Calculations on the aqueous oxidation of the Al-P bond of Al(OH)2(H2O)-PH2 (a cluster model of AlP) by Br2 (3 further explicit waters, etchant at 1 mol/L, multistep oxidation) with PBE0-D3(BJ)/SMD//B3LYP-D4 (remark: this method missed its lab check; the change with temperature is unreliable; rough, as its top isn't a saddle; the metal has fewer neighbors than in many solids, so may react far more easily than its film; the metal may hold too few waters; ωB97M-V's barriers on metals are below measured ones) yield a base-10 logarithm of the per-bond Eyring rate in s⁻¹ at 80 °C and an etchant concentration of 1 mol L⁻¹ of 11.6. With LC-ωPBE-D3(BJ)/SMD//B3LYP-D4, we obtain for the oxidation of the Si–C bond in Si(OSiH3)2(OH)-CH3 (a cluster model of a low-k organosilicate dielectric) by aqueous H2O2 (reactants plus 3 explicit H2O, etchant conc. 1 M, multistep oxidative route) (remark: this method missed its lab check; the change with temperature is unreliable) a base-10 logarithm of the per-bond Eyring rate in s⁻¹ at 80 °C and an etchant concentration of 1 mol L⁻¹ of -18.5. Calculations on neutral aqueous hydrolysis of AlCl2(H2O)–PH2 (a cluster mimicking AlP) at the Al–P bond (hydrolysis in pure water, 3 additional explicit water molecules) with PBE0-D3(BJ)/SMD//B3LYP-D4 (remark: this method missed its lab check; the change with temperature is unreliable; the metal has fewer neighbors than in many solids, so may react far more easily than its film; the metal may hold too few waters; ωB97M-V's barriers on metals are below measured ones) yield a log10 k (Eyring, per bond, k in s⁻¹, 80 °C, pure water) of 8.4 and a log10 k (Eyring, per bond, k in s⁻¹, 160 °C, pure water) of 8.6. With r2SCAN-D4/SMD//B3LYP-D4, we obtain for the aqueous oxidation of the Si-Si bond of Si(NH2)3-SiH3 (a cluster model of silicon-rich nitride) by peracetic acid (reactants plus 3 explicit H2O, etchant conc. 1 M, multistep oxidative route) (remark: this method missed its lab check; the change with temperature is unreliable) a base-10 logarithm of the per-bond Eyring rate in s⁻¹ at 80 °C and an etchant concentration of 1 mol L⁻¹ of 6.6.